First-principles data

Crystal, Case, Functional, Remark, Surface energy [J/m2]
triclinic CuO4W(1 1 0) surface, 6.9 Å thick, DFT (PBEsol), not the ground state, 0.78